Computed values

compound & case & functional & remark & potential energy referenced to the undisturbed surface and a distant projectile [eV] \\
\hline
bare Cu(111) & one impact of a neutral 5 eV F atom, incident along the normal, on a line that passes 0.71 Å from Cu at the top and 1.90 Å from Cu at the top, slab at 0 K, at the moment of the greatest force on the projectile & r2SCAN+rVV10 on r2SCAN geometries & not checked against measurements; one trajectory, not a mean & 1.53 \\
clean Si(100)-p(2×2) asymmetric-dimer surface after addition of 10.2 Cl/nm² & one impact of a neutral 35 eV Ar atom, incident along the normal, aimed at a point 0.1 Å from the middle of the widest gap between the top atoms, on a line that passes 0.29 Å from Cl 1.1 Å below the top and 0.60 Å from Si 3.0 Å below the top, slab at 0 K, at the moment of the greatest force on the projectile & RPBE on r2SCAN geometries & not checked against measurements; one trajectory, not a mean & 18.18 \\
adsorbate-free monoclinic HfO₂(1̄11) & one impact of a neutral 25 eV Kr atom, incident along the normal, aimed at a point 0.1 Å from the highest Hf atom, on a line that passes 1.69 Å from O at the top and 0.10 Å from Hf 0.9 Å below the top, slab at 0 K, at the moment of the greatest force on the projectile & r2SCAN & not checked against measurements; one trajectory, not a mean & 18.14 \\
clean β-Si₃N₄ (0001) surface after reconstruction & one impact of a neutral 25 eV Br atom, incident along the normal, on a line that passes 1.78 Å from N 0.8 Å below the top and 0.46 Å from Si 1.9 Å below the top, slab at 0 K, at the moment of the greatest force on the projectile & PBEsol on r2SCAN geometries & not checked against measurements; one trajectory, not a mean & 9.50 \\
WSe₂ monolayer & one impact of a neutral 5 eV H atom, incident along the normal, aimed at a point 0.1 Å from the highest W atom, on a line that passes 1.84 Å from Se at the top and 1.87 Å from Se at the top, slab at 0 K, at the moment of the greatest force on the projectile & PBEsol on r2SCAN geometries & not checked against measurements; one trajectory, not a mean & 4.76 \\